{"compound": "HF + CF₃COOH (T = 255 °C, p = 7000 Pa)", "method": "B3LYP-D3(BJ)", "remark": "the pressure is the additive's, beside 1,000 Pa of HF", "helper saddle energy (nitride) [eV]": -0.45, "E(TS) on oxide with the co-reactant [eV]": 0.26}